First-principles data

crystal & method & remark & result & measured \\
\hline
Pm-3m SrTiO3(100) on P21/m Bi2In4S9(001), fit 4 & r2SCAN+rVV10 with HSE06 band edges & - & valence band offset (SrTiO3 relative to Bi2In4S9) -1.17 eV; conduction band offset (SrTiO3 relative to Bi2In4S9) -0.137 eV & - \\
InOCl on GaS & r2SCAN+rVV10 with HSE06 band edges & - & conduction band offset (InOCl relative to GaS) -0.961 eV & - \\
barium ditelluride (101) covered by strontium germanate (100), coincidence cell 2 & r2SCAN+rVV10 with HSE06 band edges & - & valence band offset (SrGeO3 relative to BaTe2) -3.58 eV; conduction band offset (SrGeO3 relative to BaTe2) 0.608 eV & - \\
germanium(110) covered by copper indium sulfide (101), coincidence cell 2 & r2SCAN+rVV10 with HSE06 band edges & - & valence band offset (CuInS2 relative to Ge) -0.856 eV; conduction band offset (CuInS2 relative to Ge) -0.338 eV & - \\
copper gallium diselenide (110) covered by rubidium iodate (11-20) & r2SCAN+rVV10 with HSE06 band edges & - & valence band offset (RbIO3 relative to CuGaSe2) -2.26 eV; conduction band offset (RbIO3 relative to CuGaSe2) -0.0344 eV & - \\
lead/silicon(110) interface & r2SCAN with HSE06 band edges & - & electron injection barrier 0.713 eV; hole injection barrier 0.406 eV & Pb on Si: Schottky barrier for electrons = 0.79 eV (single crystal, (111) face, n-type, vacuum-cleaved surface, capacitance-voltage), Schottky barrier for holes = 0.55 eV (300 K) \\
LaCu2(0001)/Zr2N2S(0001) stack & r2SCAN+rVV10 with HSE06 band edges & this method failed a lab check: a barrier's change between two metals on one substrate & electron injection barrier -0.224 eV; hole injection barrier 1.66 eV & - \\
aluminum(100)/SrTa4O11(10-12) stack & r2SCAN+rVV10 with HSE06 band edges & this method failed a lab check: a barrier's change between two metals on one substrate & electron injection barrier 0.730 eV; hole injection barrier 4.18 eV & - \\
tungsten carbide (10-10) covered by yttrium tetraboride (100) & r2SCAN+rVV10 & - & work of separation 2.93 J/m²; shortest interatomic distance across the interface 1.57 Å; interfacial contact potential -1.65 eV & - \\
zinc-blende boron nitride (110) covered by barium hexafluorotitanate (10-10) & r2SCAN+rVV10 & - & work of separation 0.690 J/m²; shortest interatomic distance across the interface 1.47 Å; interface dipole -1.78 eV & - \\
InGaSb2(001) [zincblende (100)] covered by tantalum carbide (100) & r2SCAN+rVV10 & this method failed a lab check: work of separation & work of separation 1.16 J/m² & - \\
P-4m2 InGaSb2(100) [zincblende (110)] on F-43m SiC(110) & r2SCAN+rVV10 with HSE06 band edges & - & valence band offset (InGaSb2 relative to SiC) 1.50 eV; conduction band offset (InGaSb2 relative to SiC) -0.616 eV & - \\